First-principles data

[r²SCAN+rVV10] C32H36N2 in P-1: VB1–VB2 splitting = 0.49 eV
[r²SCAN+rVV10] Ag15Nb2V3S20 in P-42m: VB1–VB2 splitting = 0.00 eV
[r2SCAN meta-GGA] TaBiCaO5 in Pbca: VB1–VB2 splitting = 0.00 eV
[r2SCAN meta-GGA] NaZn(CO3)(OH) in Pc: VB1–VB2 splitting = 0.31 eV
[r2SCAN meta-GGA] NaClF6 in C2/m: VB1–VB2 splitting = 1.38 eV
[r²SCAN+rVV10] AgLaTeS in R-3m: VB1–VB2 splitting = 0.00 eV
[r²SCAN+rVV10] ZrLiRbTe3 in P21/m: VB1–VB2 splitting = 0.00 eV
[r²SCAN+rVV10] Ag2LiAsSe4 in I-4: VB1–VB2 splitting = 0.08 eV
[r²SCAN+rVV10] KAs2Se4 in P-1: VB1–VB2 splitting = 0.32 eV
[r²SCAN+rVV10] Fr2H2Se in C2/c: VB1–VB2 splitting = 0.00 eV
[r2SCAN meta-GGA] Sr2(HF2)(PF6)F2 in P-1: VB1–VB2 splitting = 0.02 eV
[r²SCAN+rVV10] PbNa2Br4 in Cmmm: VB1–VB2 splitting = 0.87 eV
[r²SCAN+rVV10] Ge2SiSe6 in C2/c: VB1–VB2 splitting = 0.22 eV
[r²SCAN+rVV10] CsK2HgBr5 in Immm: VB1–VB2 splitting = 0.29 eV
[r2SCAN meta-GGA] AlAgSi2O6 in C2/c: VB1–VB2 splitting = 0.32 eV
[r²SCAN+rVV10] C16H19BrN2O in P-1: VB1–VB2 splitting = 0.00 eV